Computed values

Na₂TlAg₃Cl₆ [#12]
functional: r2SCAN+SOC
valence-band spin splitting: 0.00 meV
VB spin-splitting coefficient α: 0.00 eV Å
spin splitting Δ_CB: 0.00 meV
spin-splitting parameter α of the conduction band: 0.00 eV Å

BaSrAuSb [#216]
functional: r2SCAN+SOC
valence-band spin splitting: 6 meV
VB spin-splitting coefficient α: 0.46 eV Å
spin splitting Δ_CB: 1 meV

GeSiCl [P-3m1]
functional: r2SCAN+SOC
valence-band spin splitting: 0.00 meV
VB spin-splitting coefficient α: 0.00 eV Å
spin splitting Δ_CB: 0.00 meV
spin-splitting parameter α of the conduction band: 0.00 eV Å

Rh₂SeSCl₂ [#8]
functional: r2SCAN+SOC
valence-band spin splitting: 15 meV
spin splitting Δ_CB: 1 meV
spin-splitting parameter α of the conduction band: 0.12 eV Å

TlTaSBr₄ [#5]
functional: r2SCAN+SOC
valence-band spin splitting: 21 meV
spin splitting Δ_CB: 0.00 meV
spin-splitting parameter α of the conduction band: 0.08 eV Å

LiNbSeS [#164]
functional: r2SCAN+SOC
valence-band spin splitting: 0.00 meV
VB spin-splitting coefficient α: 0.00 eV Å
spin splitting Δ_CB: 0.00 meV
spin-splitting parameter α of the conduction band: 0.00 eV Å

K₂AgNbS₄ [#70]
functional: r2SCAN+SOC
valence-band spin splitting: 0.00 meV
VB spin-splitting coefficient α: 0.00 eV Å
spin splitting Δ_CB: 0.00 meV
spin-splitting parameter α of the conduction band: 0.00 eV Å

LiSrNpO₅ [#15]
functional: r2SCAN+SOC
valence-band spin splitting: 0.00 meV
VB spin-splitting coefficient α: 0.00 eV Å
spin splitting Δ_CB: 0.00 meV
spin-splitting parameter α of the conduction band: 0.00 eV Å

AgRhSnS4 [Imma]
functional: r2SCAN+SOC
valence-band spin splitting: 0.00 meV
VB spin-splitting coefficient α: 0.00 eV Å
spin splitting Δ_CB: 0.00 meV
spin-splitting parameter α of the conduction band: 0.00 eV Å

BaYCl₅ [#15]
functional: r2SCAN+SOC
valence-band spin splitting: 0.00 meV
VB spin-splitting coefficient α: 0.00 eV Å
spin splitting Δ_CB: 0.00 meV
spin-splitting parameter α of the conduction band: 0.00 eV Å

RbMg₄Bi₂As [#123]
functional: r2SCAN+SOC
valence-band spin splitting: 0.00 meV
VB spin-splitting coefficient α: 0.00 eV Å
spin splitting Δ_CB: 0.00 meV
spin-splitting parameter α of the conduction band: 0.00 eV Å

Cs₂SrSnO₄ [#82]
functional: r2SCAN+SOC
valence-band spin splitting: 0.00 meV
spin splitting Δ_CB: 0.00 meV

NaBi₃O₄At₂ [#38]
functional: r2SCAN+SOC
valence-band spin splitting: 0.00 meV
spin splitting Δ_CB: 340 meV
spin-splitting parameter α of the conduction band: 2.5 eV Å

Ra₂SrF₆ [#71]
functional: r2SCAN+SOC
valence-band spin splitting: 0.00 meV
VB spin-splitting coefficient α: 0.00 eV Å
spin splitting Δ_CB: 0.00 meV
spin-splitting parameter α of the conduction band: 0.00 eV Å

MoO₂Cl₂ [#25]
functional: r2SCAN+SOC
valence-band spin splitting: 19 meV
spin splitting Δ_CB: 0.00 meV

K₂CuGeBr₅ [#36]
functional: r2SCAN+SOC
valence-band spin splitting: 32 meV
VB spin-splitting coefficient α: 0.37 eV Å
spin splitting Δ_CB: 0.00 meV

C₄H₄ClN₃ [#14]
functional: r2SCAN+SOC
valence-band spin splitting: 0.00 meV
VB spin-splitting coefficient α: 0.00 eV Å
spin splitting Δ_CB: 0.00 meV
spin-splitting parameter α of the conduction band: 0.00 eV Å

C11H12ClNO4S [P-1]
functional: r2SCAN+SOC
valence-band spin splitting: 0.00 meV
VB spin-splitting coefficient α: 0.00 eV Å
spin splitting Δ_CB: 0.00 meV
spin-splitting parameter α of the conduction band: 0.00 eV Å

K₃TaCl₂F₆ [#164]
functional: r2SCAN+SOC
valence-band spin splitting: 0.00 meV
VB spin-splitting coefficient α: 0.00 eV Å
split-off gap in the conduction band: 0.47 eV
spin splitting Δ_CB: 0.00 meV
spin-splitting parameter α of the conduction band: 0.00 eV Å

δ-LaB₃O₆
functional: r2SCAN+SOC
valence-band spin splitting: 0.00 meV
VB spin-splitting coefficient α: 0.00 eV Å
spin splitting Δ_CB: 0.00 meV
spin-splitting parameter α of the conduction band: 0.00 eV Å

n = 3 Ruddlesden–Popper Sr₄Ti₃O₁₀
functional: r2SCAN+SOC
valence-band spin splitting: 0.00 meV
VB spin-splitting coefficient α: 0.00 eV Å
spin splitting Δ_CB: 0.00 meV
spin-splitting parameter α of the conduction band: 0.00 eV Å

C₁₄H₁₂O₈SZn [#13]
functional: r2SCAN+SOC
valence-band spin splitting: 0.00 meV
VB spin-splitting coefficient α: 0.00 eV Å
spin splitting Δ_CB: 0.00 meV
spin-splitting parameter α of the conduction band: 0.00 eV Å

Ti₂O(PO₄)₂ [#12]
functional: r2SCAN+SOC
valence-band spin splitting: 0.00 meV
VB spin-splitting coefficient α: 0.00 eV Å
spin splitting Δ_CB: 0.00 meV
spin-splitting parameter α of the conduction band: 0.00 eV Å

CaGa₂I₆ [#146]
functional: r2SCAN+SOC
valence-band spin splitting: 43 meV
VB spin-splitting coefficient α: 0.25 eV Å
spin splitting Δ_CB: 36 meV